We ran ωB97M-V/SMD//B3LYP-D4 on the intermediate in the aqueous cleavage of the Si-N bond of Si(OH)3-NHSiH3 (a cluster model of silicon nitride) by HF (6 further explicit waters, etchant at 1 mol/L, associative path; at this point: adduct) and found that its Si–N(leaving group) Wiberg bond index is 0.40, its IAO partial charge of the central Si is 1.89 e, its partial charge on the leaving nitrogen from intrinsic atomic orbital analysis is -0.94 e and its WBI(Si–F, new bond) is 0.52. When the second transition state in the aqueous cleavage of the Si-N bond of Si(NHSiH3)2(NH2)-NHSiH3 (a cluster model of silicon nitride) by F⁻ with NH4⁺ (3 further explicit waters, etchant at 1 mol/L, its parts already together, associative path; at this point: H transfer) is calculated with ωB97M-V/SMD//B3LYP-D4, the Si–N(leaving group) Wiberg bond index is 0.68, the IAO partial charge of the central Si is 1.73 e and the partial charge on the leaving nitrogen from intrinsic atomic orbital analysis is -1.16 e.